Crystal & Case & Theory & Remark & E$_{a}$,diff [eV] \\
\hline
an extra He atom in amorphous Ta2N & mean over cells, without zero-point energy & r2SCAN & not checked against measurements; a cell of the glass isn't fully settled; the settled glass's own saddles weren't calculated, which makes the barrier unsure; a most stable site has a host atom moved to another place, and a lower one may have been missed; one hop may have a higher saddle; for H in metallic glasses such barriers are mostly above the measured ones; a learned potential made the glass & 2.78 \\